DFT results

According to LC-ωPBE-D3(BJ)/SMD//B3LYP-D4, the Y(OH)2(H2O)-OSi(OH)3 + HF2⁻ reaction in water (Y–O bond breaking, Y silicate cluster model) (3 additional explicit water molecules, 1 M etchant, pathway in which the metal first binds the incoming group) (remark: this method missed its lab check; includes the metal's uptake of water; the metal may hold too few waters; forms with a further bridge, which can be much lower, were left out) has a Gibbs energy ΔG of the Y–O bond-breaking transition state TS3 at 25 °C referenced to infinitely separated reactants of -70.8 kJ mol⁻¹.
At the optB88-vdW//rev-vdW-DF2 level, SiHF3(ads) → SiHF2(ads) + F(ads) on the Pt(111) surface (remark: the same calculation in rev-vdW-DF2 missed its lab check; it probably has a faster way to split; DFT didn't follow the whole path; the top lies below the separated reactants or products) shows an activation energy from the adsorbed reactant of 1.12 eV and a transition-state energy relative to the gas-phase reactant of 0.82 eV.
At the r²SCAN level, P at the coincidence interface of Cu(111) with Ti-terminated TiN(111) (one solute atom per 0.66 nm², matched at 4:3 surface cells, rotated by 30°, TiN strained by -2.4% and -2.4%) (remark: this method missed its lab check; an idealized interface, with no sites tried inside the TiN; the conductor would break within itself first) shows a Δ(2γ_int) per solute atom in the Rice-Wang model, solute on the Cu fracture surface (negative = embrittling) of -0.09 eV and a Δ(2γ_int), solute on the Cu fracture surface of -0.02 J m⁻².
According to PBEsol on r²SCAN+rVV10 geometries, the Pt(111)/w-Al0.67Sc0.33N(0001)/Pt(111) capacitor in short circuit (8 cation planes, ordered alloy with zigzag minority-cation chains, fcc Pt in-plane strained to the film, abrupt interfaces and one domain, metal atoms of the top electrode's first plane replaced by W, polarization pointing out of the film at the top interface) (remark: the same calculation in HSE06 missed its lab check; an electrode reconstructed) has a Φn (P pointing away from the interface) of 1.50 eV, an n-type Schottky barrier with polarisation pointing towards the interface of 1.25 eV, a p-type SBH (polarization away from the interface) of 1.26 eV and a Φp (P pointing toward the interface) of 1.51 eV.
According to optB86b-vdW, a bilayer of BiTeBr (Br-Bi-Te from the bottom) on BiTeBr (Te-Bi-Br from the bottom) in AbC CaB stacking (site letters run upward through the stack, cations lowercase and anions uppercase) (remark: not checked against measurements; sensitive to the choice of valence shells) has a relative energy with respect to AbC AbC stacking of 84.12 meV per unit cell and a vdW gap d_vdW (atomic plane to atomic plane) of 3.708 Å.
According to r²SCAN+rVV10, a loss peak (mostly the umbrella of CH3 bonded to Si) in the infrared difference spectrum (after less before, reacting groups only, field normal to the surface, 20 cm-1 line width) of the step F* + SiMe3* → SiMe3F (earlier: SiMe3F dissociates at its bond to F) on clean Mo(110) surface (cell area 1.1 nm²) (remark: not checked against measurements; the product may have lower forms) has an IR int. loss (normalized per cell, height-matched single line) of 2.1 km/mol.
At the r²SCAN+rVV10 level, polar orthorhombic (Pca21) HfO2 with Sr on 3.12% of the cation sites and Mo on 3.12% of the cation sites (at zero stress, one Hf30SrMoO64 SQS realization, spatially uniform switching, roles of polar and spacer layers exchanged) (remark: not checked against measurements; another path to the same state is lower) shows a barrier height for polarization switching of 70.9 meV per formula unit.
According to HSE06, oxygen vacancy near the HfO2/GaN(0001) interface (depth 3.0 Å in a-HfO2 from interface 1 with the Ga face (0001) of GaN, site with 3 Hf neighbours) (remark: one site in one model; one charge is only metastable; the glass itself may hold the carrier; includes a wider rearrangement of the stack; the defect moves or rebonds away from this site; a lower structure may be missing; this method missed its lab check) has a (+2/+1) charge transition level above the VBM of GaN of 3.93 eV, an E_CBM(GaN) − ε(+2/+1) of -0.72 eV, a thermodynamic charge-state transition energy (+2/+1) measured from the valence band top of amorphous HfO2 of 4.83 eV and a thermodynamic transition level (+2/+1), energy below the conduction band minimum of amorphous HfO2 of 0.72 eV.
According to ωB97M-V//r²SCAN+rVV10, the reaction Hf* + 4 F* + Hacac(g) → Hf vacancy + HfF3(acac)(g) + HF(g) at a top Hf atom (originally bonded to 6 F) on HfF4(-111) (1.78 nm² cell) (remark: r2SCAN+rVV10 missed its lab check on which materials etch) has an overall reaction energy per atom removed of 2.57 eV.
According to r²SCAN+rVV10, the etch step SOCl2(g) → Cl (on 2 Ga) + SOCl (on 1 Ga and 1 O) (SOCl2 breaking its S-Cl bond) on adsorbate-free β-Ga2O3(010) (1.37 nm² surface cell) (remark: not checked against measurements; the surface is metastable, as it has a lower form) has an adsorption energy ΔE_ads of the unreacted species (more negative = more strongly bound) of -1.36 eV and a ΔE_rxn from isolated reactants to product of -3.19 eV.
According to r²SCAN on HSE06 geometries, Na on C's site in C in Fd-3m (charge -1, spin 1, about C2v symmetry, nucleus: C with 3 C at 1.47 to 1.48 Å and 1 Na at 1.87 Å, with the most spin, mean of 2 alike) has a Voronoi spin population of the atom of 0.578 electrons.
According to r²SCAN+rVV10//rev-vdW-DF2, the reaction HMe-amd* → Me-amd* + H* on Al-terminated NiAl(100) (HMe-amd: N,N'-dimethylacetamidine, Me-amd: N,N'-dimethylacetamidinate) (remark: the same calculation in rev-vdW-DF2 missed its lab check) has an activation energy from the adsorbed reactant of 1.23 eV and a transition-state energy relative to the gas-phase reactant of -2.23 eV.
According to HSE06-D3(BJ)//r²SCAN+rVV10, the reaction O-H* + In(acac)3 → O-In(acac)2* + Hacac (first ligand exchange) on hydroxylated α-Al2O3(0001), with 15.3 bridging OH per nm² (1.37 nm² cell) (remark: not checked against measurements) has a binding energy of the reactant to the surface (negative if bound) of -2.01 eV, a final-state energy with the by-product desorbed, referenced to the isolated reactants of -0.67 eV, a reaction energy from separated reactants to separated products at the most favorable site found of -1.17 eV, a ΔE (separated reactants → adsorbed products, before desorption) of -1.02 eV and an energy change on desorption of the product molecule (adsorbed → gas) of 0.35 eV.
At the rev-vdW-DF2 level, NiCl2* → NiCl* + Cl* on the Ni/Si-terminated NiSi(010) surface (lattice parameters b < a < c) (remark: this method missed its lab check; the saddle has no imaginary mode on a rigid slab; it probably has a faster way to split) shows an activation energy from the adsorbed reactant of 0.02 eV and a transition-state energy relative to the gas-phase reactant of -3.83 eV.
According to r²SCAN molecular dynamics, the recoil ejection of HfF from the surface of fluorinated monoclinic HfO2(-111) at a coverage of 18.3 F nm⁻² (kick 25° from the outward normal at a random open azimuth to the group HfF as a whole, which has 3 Hf-O and 4 Hf-F bonds to the surface and whose Hf lies 1.78 Å below the highest atom, 1.31 nm² cell at 0 K, one trajectory after a recoil of 13.0 eV, the departing fragment being the kicked atoms with any ligands that hung on them, less any that have broken away) (remark: may be off, as the trajectory didn't conserve energy well) has a Δz(t = 183.6 fs) of the outgoing fragment of 3.53 Å, a Δz(t = 226.28 fs) of the outgoing fragment of 4.02 Å, a Δz(t = 308.32 fs) of the outgoing fragment of 4.51 Å and a Δz(t = 386.67 fs) of the outgoing fragment of 5.01 Å.
According to r²SCAN ΔSCF on HSE06 geometries, an O atom (bonded to 1 S at 1.71 Å, 1 Al at 1.84 Å and 1 In at 2.15 Å; bonded to the added S; at the interface) at an O vacancy with added S (charge +2; 0.7 Å into the amorphous InGaZnO4 from the interface) in a stack of a-Al2O3/a-InGaZnO4 stack (remark: atoms' shifts narrowly missed their lab check; one small model of the interface; includes a wider rearrangement of the stack; atoms move off their sites) has a core-level O 1s binding-energy shift (relative to the mean line inside the atom's own layer without the defect) of 1.46 eV.
At the TASK on r²SCAN geometries level, MgZnO2 in space group Pmc2₁ doped to 1.3×10²¹ cm⁻³ with Ce on the Zn sublattice (6.25% of sites) (chemically ordered alloy, periodic neutral impurities, r2SCAN lattice of the undoped host, spin-orbit coupling neglected) (remark: not checked against measurements) shows a mean energy of the third-lowest majority-spin Ce f level in the conduction band (above the valence band edge) of 5.30 eV, a bottom of the third-lowest majority-spin Ce f level in the conduction band (above the valence band edge) of 4.99 eV, a top of the third-lowest majority-spin Ce f level in the conduction band (above the valence band edge) of 5.74 eV, a filling of the third-lowest majority-spin Ce f level in the conduction band of 0.0 % and a share on Ce of the third-lowest majority-spin Ce f level in the conduction band of 93 %.
At the r²SCAN level, arsenic vacancy near the HfO2/GaAs(110) interface (5.0 Å deep in GaAs, measured from interface 1 (upper (110) face of GaAs against HfO2), 4 Ga neighbours) (remark: one site in one model; the defect moves or rebonds away from this site; the same calculation in HSE06 missed its lab check) shows a U_eff (q = -1) of 0.30 eV and a U_eff (q = -2) of -0.34 eV.
At the r²SCAN+rVV10//rev-vdW-DF2 level, CHCHCHC on the Mo/Si-terminated (110) surface of tetragonal MoSi2 (remark: the same calculation in rev-vdW-DF2 missed its lab check) shows a formation energy (reference species: CH4(g), H2(g)) of 4.27 eV.
According to PBEsol, an interstitial Ca atom in zircon (ZrSiO4) (in the lowest-lying minimum on its diffusion path) (remark: not checked against measurements) has an algebraically smallest eigenvalue of Pij, the elastic dipole tensor, in the +2 charge state with EF at the valence-band edge (positive if the crystal expands) of 9.7 eV, a middle eigenvalue of the elastic dipole tensor, charge state +2, EF at the valence band maximum (positive for lattice expansion) of 22.1 eV and a largest principal value of the elastic dipole tensor in charge state +2 with the Fermi level at the VBM (positive for lattice expansion) of 27.7 eV.
At the ωB97X-D3(BJ) level, the reactant complex (RC) for the ligand-exchange reaction IrH(CO)4 + Zn(C2H5)2 → Ir(C2H5)(CO)4 + ZnH(C2H5) in the gas phase (multiplicity = 1) shows a zinc–hydrogen distance for the bond that the reaction forms of 3.63 Å and a Mayer bond order (MBO) of the Zn–H bond created during the reaction of 0.00.
At the rev-vdW-DF2 level, PtSSe on PtSe2 with the S plane at the interface (S-Pt-Se upward), midway between AbC AbC and AbC BcA stacking (atomic planes listed from the bottom, A/B/C for anions, layers strained to share one in-plane unit cell) (remark: not checked against measurements) shows an electrostatic potential offset between vacuum plateaus (top minus bottom) of 472.0 mV.
At the r²SCAN+rVV10 level, the etch step (*Ge)GeH2F + H2O(g) → *GeH + GeH2F(OH)(g) (H2O breaking the last Ge-Ge back bond) on H-Ge(111) surface with each top Ge atom singly terminated (1.25 nm² surface cell) shows a Ge-O distance at the transition state (a bond that the reaction forms) of 1.93 Å, a Ge-H distance at the transition state (a bond that the reaction forms) of 2.04 Å, an oxygen–hydrogen separation in the transition state for the bond that breaks of 1.09 Å, a scissile Ge–Ge bond length in the transition-state geometry of 3.19 Å and a lower bound on the magnitude of the TS imaginary frequency of 212 cm^-1.
At the r²SCAN level, an O atom (bonded to 2 In and 1 Ga; to 3 In without the defect; 2.73 Å from the defect) at an O vacancy with one H 4.4 Å away (charge -1; as H on metal; the missing O was bonded to 3 In; the metals nearest to the vacant site are In at 1.5 Å, In at 2.2 Å, Ga at 2.5 Å, In at 2.7 Å and In at 3.5 Å) in amorphous phase of In-Ga-Zn-O with 3:1:2 cation stoichiometry (remark: such values missed their lab check; a learned potential made the glass; it may ionize in a larger cell; metals trap two of the electrons, and in HSE06 such forms are almost never as stable as charge +1; includes a lasting rearrangement of the glass) shows a C_Q (e²qQ/h) of ¹⁷O of 4.27 MHz and a quadrupolar asymmetry of 0.69.